Task: estimate the r2SCAN meta-GGA result for Y2AgO2 (space group I4/mmm).
Answer: mean interband ε2 from 800 to 2500 nm 5.4